PET-MAD-S 1.6+D3(BJ) (machine-learned potential) predicts that Sb2BiBrI2 in #4 (remark: doubtful: it relaxed to a cell whose proportions differ from the given one's by over 8%) has a minimum optical phonon frequency ω_min at the Γ point (imaginary modes negative) of 18.22 1/cm. MACE-MPA-0 (machine-learned potential) predicts that Fe4Ni in I4/m has a minimum optical phonon frequency ω_min at the Γ point (imaginary modes negative) of 163.0 1/cm. SevenNet-l3i5 (machine-learned potential) predicts that HfZrN2 in #12 has a minimum optical phonon frequency ω_min at the Γ point (imaginary modes negative) of 123.5 1/cm. DFT (LDA) gives C in #166 a minimum optical phonon frequency ω_min at the Γ point (imaginary modes negative) of 33.72 1/cm. PET-OMat-S (machine-learned potential) gives AuAg6 in #148 a minimum optical phonon frequency ω_min at the Γ point (imaginary modes negative) of 72.45 1/cm. rVV10 predicts that Hf2S3Se in #8 has a minimum optical phonon frequency ω_min at the Γ point (imaginary modes negative) of 51.68 1/cm. EAM (force field) predicts that Co3Ag in #59 has a minimum optical phonon frequency ω_min at the Γ point (imaginary modes negative) of 90.40 1/cm. PET-MAD-S 1.6 (machine-learned potential) predicts that SnPtTe4 in #74 has a minimum optical phonon frequency ω_min at the Γ point (imaginary modes negative) of 45.00 1/cm. DFT (PBEsol) predicts that NiCuSi in #216 has a minimum optical phonon frequency ω_min at the Γ point (imaginary modes negative) of 230.4 1/cm. DFT (LDA) gives ScCu2InO4 in #12 a minimum optical phonon frequency ω_min at the Γ point (imaginary modes negative) of 68.48 1/cm. EAM (force field) gives MoFePt2 in #123 a minimum optical phonon frequency ω_min at the Γ point (imaginary modes negative) of 69.65 1/cm. DFT (PBE) gives CaCdF4 in #59 a minimum optical phonon frequency ω_min at the Γ point (imaginary modes negative) of 83.49 1/cm. DFT (PBEsol) predicts that Li2VAlO4 in Pmmn has a minimum optical phonon frequency ω_min at the Γ point (imaginary modes negative) of 101.1 1/cm. DFT (PBEsol) gives FeCo2Pt in #47 a minimum optical phonon frequency ω_min at the Γ point (imaginary modes negative) of 119.2 1/cm. SevenNet-l3i5 (machine-learned potential) gives BaSrNF in #160 a minimum optical phonon frequency ω_min at the Γ point (imaginary modes negative) of 74.08 1/cm. PET-OMat-S (machine-learned potential) predicts that TiWO5 in #31 has a minimum optical phonon frequency ω_min at the Γ point (imaginary modes negative) of 29.87 1/cm. PET-MAD-S 1.6+D3(BJ) (machine-learned potential) predicts that Bi2Sb4Se6Te3 in C2/m has a minimum optical phonon frequency ω_min at the Γ point (imaginary modes negative) of 42.29 1/cm. Stillinger-Weber (force field) predicts that CdZn4S3Te2 in #160 has a minimum optical phonon frequency ω_min at the Γ point (imaginary modes negative) of 41.55 1/cm. PET-MAD-S 1.6 (machine-learned potential) predicts that TaNb3AsP3 in #8 has a minimum optical phonon frequency ω_min at the Γ point (imaginary modes negative) of 133.0 1/cm. PET-OMAD-S (machine-learned potential) gives TiCu2Al in P4mm a minimum optical phonon frequency ω_min at the Γ point (imaginary modes negative) of 171.3 1/cm. DFT (PBEsol) gives LaSi2NbO8 in #119 a minimum optical phonon frequency ω_min at the Γ point (imaginary modes negative) of 81.53 1/cm, a ⟨ε_∞⟩ of 4.614, a n_avg (long-wavelength limit, mean over directions) of 2.148 and a birefringence (n_e − n_o) of 0.086. DFT (PBE) gives Ga2CO in #156 a minimum optical phonon frequency ω_min at the Γ point (imaginary modes negative) of 113.3 1/cm. PET-OMat-S (machine-learned potential) gives FePtSi4 in #166 a minimum optical phonon frequency ω_min at the Γ point (imaginary modes negative) of 75.11 1/cm. PET-OMat-S+D3(BJ) (machine-learned potential) gives BiSbSeTe2 in #160 a minimum optical phonon frequency ω_min at the Γ point (imaginary modes negative) of 46.16 1/cm. DFT (PBE) predicts that GaAlAsSb in #160 has a minimum optical phonon frequency ω_min at the Γ point (imaginary modes negative) of 56.01 1/cm. MACE-MPA-0 (machine-learned potential) predicts that Cs2AgGaCl6 in #164 has a minimum optical phonon frequency ω_min at the Γ point (imaginary modes negative) of 31.00 1/cm. DFT (PBEsol) predicts that Al4N3P in #156 has a minimum optical phonon frequency ω_min at the Γ point (imaginary modes negative) of 98.40 1/cm. MACE-MPA-0 (machine-learned potential) gives RuIr6 in #12 a minimum optical phonon frequency ω_min at the Γ point (imaginary modes negative) of 120.5 1/cm. PET-MAD-S 1.6 (machine-learned potential) predicts that YScAlN3 in P3m1 has a minimum optical phonon frequency ω_min at the Γ point (imaginary modes negative) of 151.2 1/cm. PET-OMAD-S (machine-learned potential) predicts that In2PSb in #156 has a minimum optical phonon frequency ω_min at the Γ point (imaginary modes negative) of 39.74 1/cm. DFT (PBE) predicts that TiVO4 in #119 has a minimum optical phonon frequency ω_min at the Γ point (imaginary modes negative) of 52.69 1/cm. PET-OMat-S (machine-learned potential) predicts that CoAgAl2 in #123 has a minimum optical phonon frequency ω_min at the Γ point (imaginary modes negative) of 81.31 1/cm.